First-principles data

## KCuFCl2 (I4/mcm), (100) surface, 10.5 Å film
DFT-HSE06 results
work function φ: 6.67 eV

## titanium tantalum niobium carbide (Ti2TaNbC4) (P4mm), (110) surface, 8.8 Å slab
DFT-HSE06 results
work function φ: 3.79 eV

## intermetallic FeCo5Zn2(100) slab (I4/mmm), 7.9 Å slab
DFT-HSE06 results
work function φ: 4.62 eV

## calcium zinc germanide (Ca2Zn3Ge) (Pmc2_1), (110) surface, 7.6 Å slab
DFT-r2SCAN results
work function φ: 4.24 eV

## ZrTi4Ir (C2/m), (010) surface, 6.7 Å film
DFT-r2SCAN results
work function φ: 4.24 eV

## intermetallic LaRhSn2(001) slab (Cmcm), 4.6 Å slab
r²SCAN+SOC results
work function φ: 3.95 eV

## intermetallic CoCu3Al(110) slab (I4mm), 3.8 Å slab
DFT (LDA) results
work function φ: 4.78 eV

## NiAs-type titanium monoselenide(11-20) slab, 8.4 Å slab
r²SCAN+SOC results
work function φ: 3.81 eV

## Mg8Rh2Au (C2/m), (001) surface, 18.5 Å film
DFT-HSE06 results
work function φ: 3.56 eV

## intermetallic HfAg4Zn5(110) slab (P4/mmm), 6.5 Å slab
DFT-HSE06 results
work function φ: 4.29 eV

## intermetallic VMo(111) slab (Fd-3m), 10.5 Å slab
DFT-r2SCAN results
work function φ: 3.77 eV

## Y2Rh2Au (P4/mbm), (100) surface, 10.7 Å film
DFT-r2SCAN results
work function φ: 3.16 eV

## palladium nickel telluride (Pd2NiTe2) (Ibam), (010) surface, 11.3 Å slab
r²SCAN+rVV10 results
work function φ: 4.64 eV

## hafnium titanium niobium nitride (Hf2TiNbN4) (I-4m2), (100) surface, 8.8 Å slab
DFT-r2SCAN results
work function φ: 2.42 eV

## intermetallic MnAu2Zn, (110)-oriented film, thickness ~9 Å, Pd replacing the outermost Au atoms
DFT-PBEsol results
work function φ: 4.60 eV

## intermetallic ScAu3(100) slab (Pmmn), 9.6 Å slab
DFT-PBEsol results
work function φ: 4.54 eV

## intermetallic RuPdZnGa(110) slab (F-43m), 8.5 Å slab
MS0 results
work function φ: 4.68 eV

## Ba2Cu4Zn5 (C2/m), (001) surface, 18.7 Å film
GAM results
work function φ: 3.04 eV

## yttrium silver selenide (Y2AgSe) (Cmcm), (001) surface, 4.1 Å slab
DFT-HSE06 results
work function φ: 3.16 eV

## indium aluminum selenide (InAlSe3), As-for-Se substitution (AsSe) (next to 3 Al) in a sheet, 8.33% As-doped
DFT-HSE06 results
remark: doubtful
work function φ: 6.54 eV

## intermetallic Mg4Au2In(10-11) slab (R-3m), 7.9 Å slab
r²SCAN+SOC results
work function φ: 3.48 eV

## intermetallic Mg5Zn4Al4(101) slab (I4/m), 11.3 Å slab
DFT (LDA) results
work function φ: 3.98 eV

## strontium nickel germanide (SrNi2Ge2) (I4/mmm), (101) surface, 3.8 Å slab
r²SCAN+rVV10 results
remark: doubtful
work function φ: 4.53 eV

## intermetallic Pt3Sn(0001) slab (P6_3/mmc), 4.6 Å slab
HSE12s results
work function φ: 5.23 eV

## cobalt silicide (Co3Si) (I4/mcm), (101) surface, 6.0 Å slab
DFT-r2SCAN results
work function φ: 4.89 eV

## dihafnium nitride (Hf2N) (Pnnm), (001) surface, 9.6 Å slab
BEEF-vdW results
work function φ: 3.55 eV

## intermetallic CrCo2(001) slab (Cmcm), 9.8 Å slab
DFT-r2SCAN results
remark: doubtful
work function φ: 4.60 eV

## intermetallic SrCa5Zn6(100) slab (Cmmm), 7.8 Å slab
BEEF-vdW results
work function φ: 3.25 eV

## intermetallic PdAgZnIn(110) slab (F-43m), 9.0 Å slab
GAM results
work function φ: 4.33 eV

## hafnium copper silicide (Hf3Cu4Si2) (P-62m), (10-10) surface, 5.4 Å slab
DFT-HSE06 results
work function φ: 3.49 eV

## MnP-type palladium monosilicide(110) slab (Pnma), 7.3 Å slab
OFR2 results
work function φ: 4.58 eV

## intermetallic Ag5Al, (10-10)-oriented film, ~9 Å thick ({11-20} of the parent hexagonal lattice), outermost Ag replaced by Cu
DFT-PBEsol results
work function φ: 4.57 eV